Computed values

## gas-phase ion-pair formation e⁻ + Cr(acac)3 → Cr(acac)2⁺ + acac⁻ + e⁻, acac: acetylacetonato
PBE0-D3(BJ)//ωB97X-D3(BJ) results
remark: not checked against measurements
thermochemical threshold energy at 0 K: 6.94 eV

## adsorbate-free Ir(111) surface, ordered monolayer of the phosphonic acid C8H19O3P (R-PO(OH)2 → RPO3H* + ½ H2, R = octyl), coverage 3.93 molecules nm⁻², 1 per surface cell
r2SCAN+rVV10 on rev-vdW-DF2 geometries results
remark: this kind of calculation missed its lab check; such changes were mostly too negative
change in work function on coating: -2.05 eV

## CHCHCHCHCHC(ads) on Si-terminated MoSi2(112), tetragonal phase
optB88-vdW//rev-vdW-DF2 results
remark: the same calculation in rev-vdW-DF2 missed its lab check
formation energy (against CH4(g) and H2(g)): 6.30 eV

## tetragonal (P42/nmc) HfO2 with uncompensated vacancies on 3.12% of the O sites, clamped to the polar phase's (111) plane at 0% biaxial strain, in its own lowest orientation, Hf32O62 cell
r2SCAN+rVV10 results
density: 10.552 g/cm³
effective polar phonon frequency: 186 cm-1

## dissociation of an adsorbed C6 chain into CCCC* and C2* on the Si-terminated NiSi2(111) surface, chain-C6: a chain of bare carbon atoms
harmonic transition-state theory on r2SCAN+rVV10//rev-vdW-DF2 results
remark: the same calculation in rev-vdW-DF2 missed its lab check on barriers; the surface itself rearranges
log10 of the forward rate constant in s⁻¹ (200 °C): -4.7
log10 of the forward rate constant in s⁻¹ (300 °C): -1.4
log10 of the forward rate constant in s⁻¹ (400 °C): 1.0
log10 of the backward rate constant in s⁻¹ (300 °C, per site at unit coverages): 6.1

## nitrogen incorporated in place of oxygen in the amorphous Ga2O3 network, site: O, original bonds: O–Ga 1.83 Å, O–Ga 1.93 Å, O–Ga 1.95 Å
DD-PBE0 results
remark: a learned potential made the glass; not checked against measurements, and a related check on crystals missed; a single hole may be bound too weakly; one site in one model
effective correlation energy U: -0.36 eV

## Ta((CH3)3CN)(N(CH3)2)3(NH2) adsorbed on N-terminated ε-TaN(10-11)
rev-vdW-DF2 results
remark: this method missed its lab check
formation energy (against Ta(s), CH4(g), NH3(g) and H2(g)): 2.89 eV

## Si32P4O74 supercell representing PSG with Si/P = 8, reaction P-O + H2O → P-OH + H-O of one molecule with one P-O bond, site selected as typical, P–O distance 1.59 Å, first shell of 4 O for the attacked P and 2 P for the leaving O, P–O–P = 133°
transition-state theory on r2SCAN+rVV10 results
remark: not checked against measurements; the glass is a bond-switching model; the highest of 2 saddles; the H passes by way of another atom; a higher saddle may lie on the way; no tunnelling or back reaction
log10 of the prefactor in s⁻¹ (including the zero-point term, 25 °C): 13.3
log10 of the rate constant in s⁻¹ (once the molecule is beside the bond, 400 °C): -3.2
log10 of the rate per bond in s⁻¹ (in equilibrium with the gas at 1 bar, 400 °C): -6.4
log10 of the prefactor in s⁻¹ (including the zero-point term, 400 °C): 12.2
log10 of the rate constant in s⁻¹ (once the molecule is beside the bond, 900 °C): 3.0
log10 of the rate per bond in s⁻¹ (in equilibrium with the gas at 1 bar, 900 °C): -1.6